Computed values

Crystal & System & Functional & Remark & Result \\
\hline
the reaction Al(CH2CHCH2)* → Al* + CH2CHCH2* on Al/Rh-terminated RhAl(110) & - & rev-vdW-DF2 & this method puts whole depositions too far uphill & energy change of the surface reaction, each species adsorbed on its own -0.05 eV \\
dissociation of adsorbed CHC into adsorbed C2 and H on CO-precovered Ru(0001) (7.9 CO per nm²) & surface cell area 1.02 nm² & RPBE//rev-vdW-DF2 & not checked against measurements & energy change of the surface reaction, each species adsorbed on its own 0.80 eV \\
a-Ta$_2$O$_5$ (4.7 OH/nm²) after the reaction O-H* + Ru(tmm)(CO)$_3$ → O-Ru(CO)$_3$(tmm·H)* & reaction Ru(CO)3(tmm·H)* + H2 → Ru(CO)2(tmm·H)(H2)* + CO, 1.27 nm² supercell & ωB97M-V//r2SCAN+rVV10 & not checked against measurements; one patch of a glass that a learned potential made; the slab has a lower form & reaction energy to the adsorbed products, relative to the separated reactants 0.59 eV; net reaction energy with reactants and products at infinite separation 0.86 eV; byproduct desorption energy, E$_{des}$ 0.27 eV \\
dissociation of adsorbed Ti(NH)F into adsorbed TiNF and H on the N/Ti-terminated TiN(100) surface & - & r2SCAN+rVV10//rev-vdW-DF2 & this method puts whole depositions too far uphill & energy change of the surface reaction, each species adsorbed on its own 0.92 eV \\